DFT results

Task: estimate the hybrid DFT (HSE06) result for scheelite-type lithium ytterbium fluoride.
Answer: calculated energy band gap 6.70 eV

Task: estimate the hybrid DFT (HSE06) result for C$_{15}$H$_{18}$FeLiN (P-1).
Answer: calculated energy band gap 4.69 eV

Q: What does DFT (r2SCAN) give for ScIr$_{4}$Sn$_{6}$ (I-42m)?
A: The calculated energy band gap is 0.00 eV.

Task: estimate the hybrid DFT (HSE06) result for BaSrIrO$_{4}$ (I4mm).
Answer: calculated energy band gap 0.00 eV

Task: estimate the DFT (r2SCAN) result for AcIrBeN (P4/nmm).
Answer: calculated energy band gap 0.00 eV

Q: What does hybrid DFT (HSE06) give for Ca$_{5}$SnSe$_{6}$ (C2/m)?
A: The calculated energy band gap is 2.54 eV.

Q: What does hybrid DFT (HSE06) give for aluminum monoselenide (P6$_{3}$/mmc)?
A: The calculated energy band gap is 1.81 eV.

Q: What does hybrid DFT (HSE06) give for CePaS$_{3}$ (Pnma)?
A: The calculated energy band gap is 0.00 eV.

Task: estimate the hybrid DFT (HSE06) result for TiSn6F16 (C2/c).
Answer: calculated energy band gap 3.54 eV

Q: What does r2SCAN+rVV10 give for Ba$_{3}$B$_{2}$Se$_{6}$ (C2/m)?
A: The calculated energy band gap is 2.10 eV.

Q: What does hybrid DFT (HSE06) give for Sc2Se3 (R-3m)?
A: The calculated energy band gap is 1.98 eV.
As measured, Sc2Se3 (Fddd) has a band gap of 2.13 eV.

Task: estimate the hybrid DFT (HSE06) result for Rb$_{2}$HfBr$_{4}$Cl$_{2}$ (C2/m).
Answer: calculated energy band gap 4.35 eV